According to rev-vdW-DF2, TlBiMo2O6 in Pmm2 (+1.5% biaxial strain in the (100) plane) has a volume of 13.4 Å³ per atom. According to LDA, Mg₂TiSiO₆ in R3 (under uniaxial strain of +3% in the [0001] direction) has a volume of 9.5 Å³ per atom. According to non-SCC DFTB (tight binding), 4H-SiC ((0001) biaxial strain, ε = +2.4%) has a lowest zone-centre optic mode frequency (negative when imaginary) of 188.7 cm⁻¹. According to LDA, HfSe2 in Pa-3 (at 2 GPa) has a theoretical band gap Eg of 0.00 eV. Measurements on HfSe2 (P-3m1) at ambient pressure find a band gap of 1.1 eV. At the r²SCAN level, WSnSe₄ in P6̄m2 (at the lattice parameters of WSnS₄) shows an electronic DOS in a window of about ±0.2 eV centered on the Fermi energy of 0.308 states/eV per atom. At the PET-MAD-S 1.6 (machine-learned potential) level, rock-salt CsF in Fm-3m (+4.5% biaxial strain in the (001) plane, other dimensions held) shows an E(ε) − E(0) of 17.34 meV per atom and an average in-plane normal stress (+ tensile, − compressive) of 1.966 GPa. According to GGA-PBE, a sheet of InCr3O4Cl4 (-0.75% biaxial strain in its plane) (remark: doubtful) has an ionization potential (IP) of 5.65 eV. According to TPSS, Cd₃SSe₂ in Immm (remark: doubtful: it includes the strain energy of another functional's geometry) has a heat of formation of -0.52 eV/atom. At the r²SCAN+rVV10 level, TaHf₃Se₂Te₆ in P3m1 (remark: doubtful: it includes the strain energy of another functional's geometry) shows a heat of formation of -0.81 eV/atom. According to GGA-PBEsol, a 2D form of ordered GaSe₀.₅S₀.₅ (remark: doubtful) has an ionization potential (IP) of 5.97 eV. At the rev-vdW-DF2 level, WSnS₂Se₂ in P3m1 shows a heat of formation of -0.34 eV/atom. According to vdW-DF-C09, Cu₂NiAg in R3m has an electronic DOS in a window of about ±0.2 eV centered on the Fermi energy of 0.535 states/eV per atom and an average band velocity magnitude at EF of 5.398 10⁵ m/s. At the GGA-PBEsol level, InGaPSb in R3m (+3% uniaxial strain along [11-20], other dimensions held) shows an electronic DOS in a window of about ±0.2 eV centered on the Fermi energy of 0.143 states/eV per atom, an E(ε) − E(0) of 5.421 meV per atom and a σ_uniaxial (tensile > 0) of 2.227 GPa. According to r²SCAN, Li2MnO2F in Cc (+1% biaxial strain in the (001) plane) has a maximum local spin moment of 3.342 μ_B. At the GFN1-xTB (tight binding) level, ordered Si₀.₁₂₅Ge₀.₈₇₅ in Pmm2 (strained +2.25% in shear between [100] and [010]) shows an E(ε) − E(0) of 1.056 meV per atom and a shearing stress of 0.627 GPa. According to GFN1-xTB (tight binding), Si₂CGe in R3m (under uniaxial strain of +0.75% in the [112̄0] direction) has an electronic DOS in a window of about ±0.2 eV centered on the Fermi energy of 0.114 states/eV per atom, an E(ε) − E(0) of 0.359 meV per atom and a σ_uniaxial (tensile > 0) of 1.035 GPa. According to GGA-PBEsol, ordered CdIn₀.₅Ga₁.₅O₄ in R3̄m has a lowest zone-centre optic mode frequency (negative when imaginary) of 107.3 cm⁻¹ and an average high-frequency dielectric constant of 4.787. At the GGA-PBEsol level, KHg in P1̄ ((001) biaxial strain, ε = +1.5%) shows an electronic DOS in a window of about ±0.2 eV centered on the Fermi energy of 0.464 states/eV per atom, an E(ε) − E(0) of 0.943 meV per atom and an average in-plane normal stress (+ tensile, − compressive) of 0.275 GPa. According to GGA-PBEsol, Ti3Pd3GeSi2 in P-62m has a volume of 14.8 Å³ per atom. At the GGA-PBEsol level, GaNbS₄ in R3̄m shows a heat of formation of -0.47 eV/atom. At the optB88-vdW level, PbSn₄Se₅ in I4/mmm ((001) biaxial strain, ε = -1.6%) shows a volume of 28.3 Å³ per atom. According to MS2, layered hexagonal ScN has a heat of formation of -1.92 eV/atom. As measured, ScN (Fm-3m) has a formation enthalpy of -67.5 kcal/mol. According to PBE+D3, ordered Na₀.₅Li₀.₅AuGe in Imm2 has a theoretical band gap Eg of 0.00 eV. According to LDA, Pb₂AlNbO₆ in P4/mmm ((001) biaxial strain, ε = +1.5%) has a volume of 12.1 Å³ per atom. According to GGA-PBEsol, Cu₂HOI in Pnma has a heat of formation of -0.41 eV/atom. At the GGA-PBEsol level, PbSi5C6 in P3m1 (-1.6% biaxial strain in the (10-10) plane) shows an E(ε) − E(0) of 9.307 meV per atom and an average in-plane normal stress (+ tensile, − compressive) of -8.020 GPa. At the GGA-PBE level, Ta2Si3C5 in P3m1 (+1.5% uniaxial strain along [0001]) shows a length of lattice vector a of 3.187 Å, a c of 13.77 Å, a theoretical density of 6.942 g cm⁻³, an avg. NN distance rNN of 1.968 Å, a minimum first-shell distance around Ta of 2.044 Å and a maximum first-shell Ta–neighbour separation r_max of 2.191 Å. According to r²SCAN, tetragonal perovskite BaTiO₃ has a ΔE (vs. Pm3̄m phase) of -6.72 meV per atom. According to GGA-PBEsol, In₄GaAlN₆ in Cm (under uniaxial strain of -2% in the [001] direction) has a theoretical Eg (direct) of 0.464 eV. According to PBE+U, SrMn2Ge2O8 in P1 has a magnetization M of 0.61 μB/atom. At the SevenNet-l3i5 (machine-learned potential) level, layered perovskite Sr₂MoO₄ in I4/mmm ((100) biaxial strain, ε = +0.8%) shows a volume of 15.2 Å³ per atom. According to PET-OMat-S (machine-learned potential), ZnTiCO in R3m ((101̄0) biaxial strain, ε = +1%) has a lowest zone-centre optic mode frequency (negative when imaginary) of 133.4 cm⁻¹.